{"formula": "Au(110)/ZnPtF6(12-32) junction", "xc": "r2SCAN+rVV10", "shortest distance across [Å]": 2.39, "interface dipole [eV]": -1.68}
{"formula": "NiB(010)/t-ZrO2(001) junction", "xc": "r2SCAN+rVV10", "shortest distance across [Å]": 1.95, "interface dipole [eV]": 0.393}
{"formula": "TiSi2(021) [Cmcm]/ZnAs(100) junction", "xc": "r2SCAN+rVV10", "shortest distance across [Å]": 2.32, "interface dipole [eV]": -0.0482}
{"formula": "GdGaO3(100)/trigonal SiO2(10-10) junction, lattice match 2", "xc": "r2SCAN+rVV10", "shortest distance across [Å]": 1.64}
{"formula": "C2/m Ni3Sn4(100) on I-42d MgSiAs2(110)", "xc": "r2SCAN+rVV10", "shortest distance across [Å]": 2.30, "interface dipole [eV]": -0.464}
{"formula": "hexagonal C(0001)/YF3(010) junction", "xc": "r2SCAN+rVV10", "shortest distance across [Å]": 2.97, "interface dipole [eV]": -0.0392}
{"formula": "ScPt(110)/AlN(10-10) junction", "xc": "r2SCAN+rVV10", "shortest distance across [Å]": 2.17, "interface dipole [eV]": -0.359}
{"formula": "Cs(110)/Ga2AsP(112) [zincblende (110)] junction", "xc": "r2SCAN+rVV10", "shortest distance across [Å]": 3.42, "interface dipole [eV]": -2.32}